Computed values

We ran HSE06 ΔSCF on r2SCAN geometries on an O atom (neighbours Zn at 1.87 Å (which has 4 O), In at 2.03 Å (4 O), In at 2.08 Å (5 O)) in low-density amorphous InGaZnO4 (5.53 g/cm³) (quenched structure 6, no defects) (remark: not checked against measurements; a learned potential made the glass) and found that its oxygen 1s core-level binding energy minus its mean value in the film without defects is -0.01 eV.